DFT results

With r²SCAN, we obtain for tetragonal CrPd5As (chromium palladium arsenide) [#123] a largest on-site spin moment (sphere-integrated) of 3.54 μB.

Calculations on cubic SrPd4Sn12 intermetallic [#204] with r²SCAN yield a small-sphere absorption in water over the 400–700 nm range of 13 μm²/μm³ and a small-sphere absorption in water over the 700–1350 nm range of 3.7 μm²/μm³.